- ordered GaSe0.5S0.5, freestanding sheet, parallel-stacked bilayer, S on top of Ga: rSCAN (remark: doubtful) ionisation energy 5.79 eV
- InGaSSe, freestanding sheet: PBE+D3(BJ) ionisation energy 5.82 eV
- InS (indium monosulfide), freestanding sheet, bilayer, parallel stacking, S over S: PBE+D3(BJ) ionisation energy 6.19 eV
- ordered In0.5Ga0.5S, freestanding sheet: PBE+rVV10L (remark: doubtful) ionisation energy 6.56 eV